DFT results

RuRh5Pd2 in I4/mmm, neutral Ru vacancy, 32-atom cell by r2SCAN → average nearest-neighbor outward relaxation at the defect site -0.031 Å, maximum atomic displacement in the host lattice 0.058 Å